Within DD-PBE0 on HSE06 geometries, Cr incorporated on the Si sublattice in 4H-SiC (4H polytype, charge -2, spin 2, on the quasi-cubic site of Si, about C3v symmetry) is found to have a net spin on all the C atoms of 0.25 electrons, a net spin on all the Cr atoms of 3.29 electrons and a net spin on all the Si atoms of 0.46 electrons.